AgCuCl2 in P3m1, under biaxial strain of +2.4% in the (0001) plane; DFT-PBE; (0001) out-of-plane strain -2.291 %
Ga6AsN5 in P31m, +1.2% biaxial strain in the (0001) plane; MACE-MPA-0+D3(BJ) (machine-learned potential); mean atomic volume 13.2 A^3/atom